Computed values

Task: estimate the HSE06 with spin–orbit coupling result for Ga_Ge at the a-Ti0.33(Si,Ge)0.67/Si0.5Ge0.5 interface (layer 2, site 4, neighbors: 1 Ti + 3 Ge + 1 Si, sample 4).
Answer: segregation energy with respect to a bulk site -1.10 eV and change in electron barrier height (ΔΦ_B,n) 0.260 eV

Task: estimate the r2SCAN (our DFT code, unrelaxed, k points: 4) result for B_Si in the film at the a-Ti0.50Si0.50/Si interface (sample 3, site 2, neighbors: 4 Ti, 4 Si).
Answer: segregation energy with respect to a bulk site -0.92 eV and change in electron barrier height (ΔΦ_B,n) 0.02 eV

Q: What does HSE06 (VASP, unrelaxed) give for wide sample 1 of an amorphous Ti0.50(Si,Ge)0.50 contact to Si0.5Ge0.5 with Se-for-Si substitution at film site 1 (coordination: 3 Ge, 1 Si)?
A: The segregation energy with respect to a bulk site is -2.20 eV and the change in electron barrier height (ΔΦ_B,n) is -0.304 eV.

Q: What does r2SCAN (VASP, relaxed, k points: 4, spin orbit: False) give for sample 7 of the contact of amorphous Ti0.50Si0.50 on silicon with Si replaced by Sb at plane 4, site 3 (4 Si neighbours)?
A: The segregation energy with respect to a bulk site is -0.38 eV, the change in electron barrier height (ΔΦ_B,n) is -0.550 eV and the volume change on adding the dopant is 7.08 Å3.

Task: estimate the HSE06 with spin–orbit coupling result for the S-on-Ge defect in atomic layer 4 (site 5, next to 1 Ge and 3 Si atoms) of the Si0.5Ge0.5/amorphous Ti0.50(Si,Ge)0.50 junction, wide sample 3.
Answer: segregation energy with respect to a bulk site -1.54 eV and change in electron barrier height (ΔΦ_B,n) -0.424 eV

Q: What does r2SCAN (our DFT code, on VASP's structure) give for sample 2 of the contact of amorphous Ti0.33Si0.67 on silicon with Si replaced by In at plane 3, site 1 (4 Si neighbours)?
A: The segregation energy with respect to a bulk site is -0.4 eV and the change in electron barrier height (ΔΦ_B,n) is 0.302 eV.

Task: estimate the r2SCAN (VASP, relaxed, k points: 4, spin orbit: False) result for sample 2 of the contact of amorphous Hf0.50Si0.50 on silicon with Si replaced by P at plane 5, site 1 (4 Si neighbours).
Answer: segregation energy with respect to a bulk site -0.3 eV, change in electron barrier height (ΔΦ_B,n) -0.558 eV and volume change on adding the dopant 0.942 Å3

Q: What does HSE06 (VASP, unrelaxed, k points: 2) give for P for Ge in the film (site 4, with 4 Ti, 1 Ge and 2 Si as neighbours) at a contact of amorphous Ti0.62(Si,Ge)0.38 on Si0.5Ge0.5, sample 1?
A: The segregation energy with respect to a bulk site is -1.09 eV and the change in electron barrier height (ΔΦ_B,n) is -0.045 eV.